Calculated properties

K2 Se2 Sn1 (P2_1/c) by r2SCAN+rVV10 -> shear modulus 7 GPa, tensile modulus 19 GPa
CaWO4 (P2/c) by r2SCAN+U -> mass per unit volume 6.24 g/cm3, decomposition energy ΔEd (compound minus competing phases) 26 meV/atom; vs experiment: CaWO4 (scheelite, I41/a): density = 6.06 g/cm³ (298 K)
As1 Ru1 Te1 (P2_1/c), neutral vacancy on the Te sublattice, tellurium chemical potential at its upper limit by r2SCAN+rVV10 -> energy of formation 3.98 eV
Al8 Ho2 Ni1 (P4/mmm), (112) slab, spin-unpolarized by r2SCAN -> surface energy 1.34 J m⁻²
LiInTe2 (I-42d) by HSE06+D3 -> calculated E_gap 2.47 eV; vs experiment: band gap = 1.5 eV (tetragonal, direct)
Ge1 In1 Te3 (R-3) by r2SCAN+rVV10 -> shear modulus 15 GPa, tensile modulus 38 GPa
Ge2 Ir3 (Cmcm) by r2SCAN, from the Fermi surface -> ⟨ωp⟩ 3.64 eV
inverse perovskite Sc3AlN, (110) slab by r2SCAN -> work function 2.69 eV
Cs4KBi4 (C2/m) by r2SCAN+rVV10 -> heat of formation -0.52 eV atom⁻¹
P1 Sb3 Zr5 (P6_3/mcm) by r2SCAN -> heat of formation -1.01 eV atom⁻¹
Cu1 Ge4 Hf4 (Pnma) by r2SCAN -> mass per unit volume 11.19 g/cm3, decomposition energy ΔEd (compound minus competing phases) 63 meV/atom, atomisation energy per atom 5.57 eV atom⁻¹, N(EF) 0.44 per eV per atom
Co1 Sc1 Sn1 (Pnma), (101) slab by r2SCAN -> r2SCAN molecular adsorption energy of CH4 -0.22 eV